crystal  space group  method  C33 [GPa]  C44 [GPa]  Poisson's ratio (Voigt–Reuss–Hill average)  longitudinal acoustic velocity (polycrystalline average) [km s⁻¹]  aggregate shear-wave velocity VS [km s⁻¹]  elastic-constant Debye temperature TD [K]
hexagonal Rb3AsO4  P6_3, #173  HSE06  18.60  7.44  0.332  2.142  1.073  119.6